First-principles data

DFT (r2SCAN) run on Pt3AgSn4 (P-3m1) finished: net magnetic moment μ = 0.0 μB/atom
r2SCAN+rVV10 run on Cs2MgBeAs2 (Ibam) finished: density ρ = 4.53 g/cc, decomposition energy (negative if stable) = 100 meV atom⁻¹, cohesive energy of the solid = 2.85 eV atom⁻¹
hybrid DFT (HSE06) run on monoclinic CuGa2O6P (#5) finished: theoretical Eg = 3.3 eV
DFT (r2SCAN) run on orthorhombic Hg3Ni (#67) finished: shear modulus of elasticity = 34 GPa, modulus of elasticity in tension = 87 GPa
r2SCAN+rVV10 run on hexagonal BiGeNi3 (#187) finished: net magnetic moment μ = 0.0 μB/atom
hybrid DFT (HSE06) run on Rb4Co2W2N7 (P-1) finished: theoretical Eg^dir = 1.81 eV
band alignment (HSE06, as a correction to r2SCAN) run on wurtzite BeTe (P63mc), (10-10) surface, against: CdTe finished: conduction-band discontinuity ΔEC with respect to CdTe (HSE06 hybrid functional) = 1.58 eV, HSE06 hole injection barrier from CdTe = -0.18 eV, HSE06 min(CBO, VBO) vs. CdTe = -0.18 eV
DFT (r2SCAN) run on Nb2Mo7RuB10 (P1), interstitial H finished: single-atom hydrogen binding energy in the host = -1.10 eV, ΔV on adding one H atom = 3.0 Å³, net spin moment change of the simulation cell after inserting one hydrogen atom = 0.00 μ_B
DD-RSH-CAM with spin-orbit coupling run on monoclinic bismuth orthoborate (BiBO3) (#14) finished: theoretical Eg^dir − Eg (DD-RSH-CAM) = 0.04 eV
r2SCAN+rVV10 run on hexagonal SZr2(10-10) (#194) finished: E_vac − EF = 4.2 eV
r2SCAN+U run on crichtonite-type BaMn3O38Ti18 (remark: the magnetic order is undecided) finished: net magnetic moment μ = 0.2 μB/atom
DFT (r2SCAN) run on tetragonal GeZr3 (#86) finished: cell volume per atom = 21 Å^3/atom
r2SCAN+U run on Ba2CaLaFe4O10 (Pmmm) finished: compression modulus = 140 GPa
DFT (r2SCAN) run on orthorhombic AlPt2Si (#31) finished: density ρ = 12.12 g/cc, decomposition energy (negative if stable) = 13 meV atom⁻¹, cohesive energy of the solid = 5.81 eV atom⁻¹, density of states at the Fermi level = 0.18 per eV per atom
DFT-PBEsol run on orthorhombic Au4NiPd4Ta (#65) finished: density ρ = 15.75 g/cc, decomposition energy (negative if stable) = 2 meV atom⁻¹, density of states at the Fermi level = 0.43 per eV per atom
DFT (r2SCAN) run on hexagonal Ba4Nb3O12 (#186) finished: cell volume per atom = 15 Å^3/atom
the study of a defect (r2SCAN, against HSE06's band edges) run on Y2Zr5O13 (P1), O vacancy finished: energy to form one oxygen vacancy in the most reducing (O-poor) limit, with the Fermi level at the centre of the band gap = -2.14 eV
r2SCAN+rVV10 run on cubic Cu6S2Te (#227) finished: shear modulus of elasticity = 29 GPa, modulus of elasticity in tension = 78 GPa
r2SCAN+rVV10 run on rhombohedral antimony triazide (Sb(N3)3) (#148) finished: density ρ = 2.94 g/cc, decomposition energy (negative if stable) = 607 meV atom⁻¹, cohesive energy of the solid = 4.02 eV atom⁻¹
RPBE run on PrRu2B2 (Fddd), (111) surface finished: RPBE E_ads(N2, molecular) = -0.87 eV
DFT (r2SCAN) run on orthorhombic LiNO4Ta2 (#63) finished: E_f = -2.6 eV atom⁻¹
DFT (r2SCAN) run on Na2CaBr4 (I4/mmm) finished: ion-clamped dielectric constant (r²SCAN) = 2.87
DFT (r2SCAN) run on orthorhombic HoPt(2 1 0) (#62) finished: surface energy per unit area = 1.2 J m-2
DFT (r2SCAN) run on triclinic CNd7O10 (#2) finished: shear modulus of elasticity = 45 GPa, modulus of elasticity in tension = 122 GPa